{"compound": "rhombohedral InGaZnO4 (R3m) with Br substituting for 2.78% of the O (1.4×10²¹ dopants per cm³)", "system": "Ga and Zn on distinct layers, neutral supercell dopants, site coordinated by 1 Ga + 3 Zn, host r2SCAN lattice constants, m site symmetry, SOC neglected", "method": "LAK on r2SCAN geometries", "remark": "the same calculation in HSE06 missed its lab check", "increase in the optical gap ΔE_g,opt (undoped host, rigid bands, equal electron density) [eV]": 1.323, "optical effective mass of the undoped host in the rigid-band approximation at the same electron concentration [m_0]": 0.466, "unscreened plasma energy of the undoped host in the rigid-band approximation at the same electron concentration [eV]": 2.01}
{"compound": "orthorhombic Pmc2₁ MgZnO2 with F at 2.6×10²¹ cm⁻³ on 6.25% of O sites", "system": "ordered alloy, periodic array of neutral dopants, site beside 2 Mg and 2 Zn, at the undoped r2SCAN lattice, site symmetry m, no spin-orbit coupling", "method": "TASK on r2SCAN geometries", "remark": "the same calculation in HSE06 missed its lab check; another form is close in energy, and other methods may prefer it", "increase in the optical gap ΔE_g,opt (undoped host, rigid bands, equal electron density) [eV]": 1.508, "optical effective mass of the undoped host in the rigid-band approximation at the same electron concentration [m_0]": 0.599, "unscreened plasma energy of the undoped host in the rigid-band approximation at the same electron concentration [eV]": 2.47}
{"compound": "GaSb (F-43m) at a substitutional Ge doping level of 5.5×10²⁰ cm⁻³ (Sb-site dopant fraction x = 3.12%)", "system": "periodically arranged neutral impurities, cell dimensions from r2SCAN+rVV10 for the undoped crystal, no spin-orbit interaction", "method": "TASK on r2SCAN geometries", "remark": "the same calculation in HSE06 missed its lab check", "optical band gap widening of the undoped host with the same number of holes in the rigid-band model [eV]": 0.504, "m_opt (pristine host, rigid-band model, equal hole density) [m_0]": 0.306, "unscreened plasma energy E_p for an equal density of holes in the frozen band structure of the undoped crystal [eV]": 1.57}
{"compound": "InSb (F-43m) at a substitutional S doping level of 2.3×10²⁰ cm⁻³ (Sb-site dopant fraction x = 1.56%)", "system": "periodically arranged neutral impurities, cell dimensions from r2SCAN+rVV10 for the undoped crystal, no spin-orbit interaction", "method": "TASK on r2SCAN geometries", "remark": "the same calculation in HSE06 missed its lab check", "increase in the optical gap ΔE_g,opt (undoped host, rigid bands, equal electron density) [eV]": 0.963, "optical effective mass of the undoped host in the rigid-band approximation at the same electron concentration [m_0]": 0.175, "unscreened plasma energy of the undoped host in the rigid-band approximation at the same electron concentration [eV]": 1.33}